ordered CuIn₀.₅Al₀.₅O₂ (space group P3̄m1, No. 164) was studied in GGA-PBEsol (remark: doubtful), where its hole mass (harmonic mean over directions) equals 3.175 m_e, its elastic constant C13 equals 111.3 GPa, its elastic constant C33 equals 449.8 GPa, its Poisson's ratio (Hill average) equals 0.357 and its longitudinal speed of sound in a polycrystal equals 6.054 km/s.
Within GGA-PBEsol, perovskite KZnF₃ (space group Pm3̄m, No. 221) (-2% [001] uniaxial strain) (remark: without LO-TO splitting) is found to have a highest zone-center phonon of 478 cm⁻¹. Experimentally, unstrained KZnF3 (cubic perovskite, Pm-3m) has a highest zone-centre phonon of 440 cm⁻¹ (highest of three infrared-active f1u modes, infrared absorption).